Calculated properties

r2SCAN+rVV10 gives As2Pb2S6Sn in P-3 a me* (DOS) of 4.0 m0, a CB effective density of states at 300 K of 2e+20 cm^-3, an energy separation between the two lowest conduction bands of 0.00 eV, a hole eff. mass of 0.36 m0, a DOS effective mass m*_DOS (holes) of 0.35 m0 and an effective density of states for holes at T = 300 K of 5.2e+18 cm^-3.